| crystal | space group | functional | NN Rh–Ir separation [angstrom] | shortest Rh–Rh distance [angstrom] |
|---|---|---|---|---|
| Rh3Ir | P4/mmm | r2SCAN | 2.69 | 2.69 |